{"formula": "gallium arsenide", "case": "S–Zn complex (S_As–Zn_Ga), charge 0, C3v symmetry, atom: the defect's S, with 3 Ga and 1 Zn as neighbours", "xc": "RPBE at r²SCAN's lattice", "Einstein frequency along the stiffest axis (all other atoms fixed, 64-site supercell, single k-point) [cm⁻¹]": 250}
{"formula": "α-alumina", "case": "C–C complex (C_O–C_O), charge +1, spin 1/2, about C1 symmetry, nucleus: Al with 5 O at 1.84 to 2.02 Å and 1 C at 2.10 Å, 3.0 Å from the atom with the most spin", "xc": "DFT-HSE06", "remark": "the isotropic part lacks core polarization", "smallest-magnitude principal value of the ²⁷Al hyperfine tensor [MHz]": 151, "intermediate-magnitude principal value of the ²⁷Al hyperfine tensor [MHz]": 151, "aluminum-27 A-tensor principal value with the largest magnitude [MHz]": 185}
{"formula": "bare tetragonal SrTiO3(001), TiO2-ended", "case": "ordered monolayer of the alcohol C18H38O (R-OH → RO* + H*, R = octadecyl, H* on a surface anion), 3-molecule cell, 4.95 molecules/nm²", "xc": "optB88-vdW on rev-vdW-DF2 geometries", "remark": "this kind of calculation missed its lab check; such changes were mostly too negative; protons moved, so the layer isn't quite the equation's product", "work function change upon coating (vacuum level shift, no band bending) [eV]": -0.91}
{"formula": "Sc-doped InP (F-43m, 6.25% of In sites substituted, 1.2×10²¹ cm⁻³)", "case": "periodically arranged neutral impurities, cell dimensions from r2SCAN+rVV10 for the undoped crystal, no spin-orbit interaction", "xc": "LAK on r²SCAN geometries", "remark": "not checked against measurements", "average energy of the second-lowest Sc d state in the conduction band above the valence-band edge [eV]": 4.20, "E_min − E_VBM of the second-lowest Sc d level in the conduction band [eV]": 4.00, "upper edge of the second-lowest scandium d level in the conduction band above the valence-band maximum [eV]": 4.37, "electron filling of the second-lowest Sc d-derived level in the conduction band [%]": 0.0, "share on Sc of the second-lowest Sc d level in the conduction band [%]": 31}
{"formula": "rhombohedral bismuth telluride", "sg": "R3̄m", "case": "interstitial Ru atom (Ruᵢ)", "xc": "DFT-HSE06", "nearest-neighbour Ru–Te distance, charge state +2 [Å]": 2.73, "nearest-neighbour Ru–Te distance, charge state +1 [Å]": 2.75, "nearest-neighbour Ru–Te distance, charge state 0 [Å]": 2.81, "nearest-neighbour Ru–Te distance, charge state -2 [Å]": 2.66}
{"formula": "magnesium oxide", "case": "Ga–vacancy complex (Ga_Mg–V_Mg), charge +2, spin 3/2, about C2v symmetry, nucleus: O with 5 Mg at 2.13 to 2.23 Å, with the most spin, mean of 2 alike", "xc": "DFT-HSE06", "¹⁷O isotropic hyperfine coupling constant [MHz]": -15.0, "axial component of the ¹⁷O hyperfine tensor, (A∥ − A_iso)/2 [MHz]": -37.7, "¹⁷O nuclear quadrupole coupling e²Qq/h [MHz]": -14.2, "quadrupolar asymmetry parameter ηQ": 0.01, "local spin population from Voronoi analysis [electrons]": 0.763, "local s-channel spin population (PAW-sphere projection) [electrons]": 0.011}
{"formula": "the aqueous oxidation of the Si-Si bond of Si(OH)3-SiH2CH3 (a cluster model of carbon-doped silicon) by H2O2", "case": "3 further explicit waters, etchant at 1 mol/L, an alternative to the lowest path found, multistep oxidation", "xc": "r²SCAN-D4/SMD//B3LYP-D4", "remark": "this method missed its lab check", "overall free-energy barrier ΔG‡ (25 °C, largest climb from the reactants or any earlier minimum) [kJ mol⁻¹]": 66.6}
{"formula": "adsorbate-free Pt(111)", "case": "reaction MoCl5 → MoCl4* + Cl* (dissociative adsorption), 1.07 nm² supercell", "xc": "r²SCAN+rVV10", "remark": "this method missed its lab check on barriers; its electronic state is in doubt", "surface reaction barrier from the adsorbed reactant, E_act [eV]": 0.18, "ΔETS with reactants at infinite separation as reference [eV]": -3.11, "reverse activation energy [eV]": 0.31}
{"formula": "ordered Hf₀.₅Zr₀.₅O₂", "sg": "Pc", "case": "C dopant on an O site (C_O), O site, 2 Hf + 2 Zr neighbours at a mean 2.19 Å, net moment 0 μB at charge +2 and 1 μB at charge +1, metastable form at charge +2", "xc": "DD-r²SCAN", "remark": "one charge is never the lowest (negative U); such values missed their lab check", "vertical emission energy for radiative capture of an electron by the defect in charge state +2 [eV]": 1.88, "optical ionization energy (vertical) for electron detrapping from charge +1 [eV]": 4.69}
{"formula": "Mg at the fcc Rh Σ9 (114)[11̄0] symmetric tilt GB", "case": "solute at its minimum-energy site, area per solute 1.23 nm²", "xc": "DFT-r2SCAN", "distance from the Mg solute to the nearest Rh atom [Å]": 2.71, "net Bader charge of the Mg solute [e]": 1.62, "Voronoi atomic volume of segregated Mg [Å³]": 15.7}
{"formula": "hydroxylated α-cristobalite SiO₂(101) (single silanols, 4.9 OH/nm²)", "case": "Mg atom (bonded to 4 N, and to O of the surface) of intact adsorbed bis(N,N'-diisopropylacetamidinato)magnesium, θ = 0.61 nm⁻²", "xc": "HSE06 ΔSCF on r²SCAN+rVV10 geometries", "remark": "its lab check passed, but had no case like this; its calibration, in a metal, may not carry over; at best metastable, as a reacted form is lower", "Mg 2p3/2 binding energy (referenced to the vacuum level of the adsorbate-free surface, calibrated to one measured line) [eV]": 55.85}
{"formula": "bare Ir(111)", "case": "Co atom (in C2CoNO3; bonded to 2 C and N, and to 2 Ir of the surface) of reacted Co(CO)3(NO) (split into C2CoNO3 (on Ir) and CO (on Ir)), coverage 0.98 per nm²", "xc": "r²SCAN on r²SCAN+rVV10 geometries", "remark": "other products may be lower", "ground-state q_Bader(Co) [e]": 0.59, "final-state partial charge on Co from Bader analysis, including the charge of the core hole [e]": 0.41, "ΔN_Bader of the adsorbate (core-hole state minus ground state, overestimates charge transfer)": 0.98}